| Crystal | Symmetry | Theory | Elastic stiffness constant C11 [GPa] | Elastic stiffness constant C12 [GPa] | Elastic stiffness constant C13 [GPa] | Elastic stiffness constant C22 [GPa] | Elastic stiffness constant C23 [GPa] | Elastic stiffness constant C33 [GPa] |
|---|---|---|---|---|---|---|---|---|
| monoclinic Cu₂GaTeS₂ | Cc, #9 | r2SCAN meta-GGA | 119 | 56.0 | 46.6 | 111 | 49.7 | 124 |